According to GGA-PBEsol, dilute-limit C incorporation in Hf₃ScN₄ (Pm-3m) has a solution energy of C on the N site of -2.03 eV, an enthalpy of solution of C substituting for N at the solubility limit of -0.05 eV and a relaxation volume of C on the N site of 2.0 Å^3.
According to r²SCAN, Al8BC5 (R-3m) has a modulus of rigidity of 89 GPa and an E of 225 GPa.
According to r²SCAN, Ca7Cu16MnS16 (P-3m1) has a cell volume per atom of 16.9 Å³ per atom.
According to r2SCAN+rVV10, ZnCd₃O₄ (Pmn2₁) has a ρ of 6.52 g/cm³, an E_compound − E_competing phases of 89 meV atom⁻¹ and a cohesive energy (E_coh) of 3.45 eV per atom.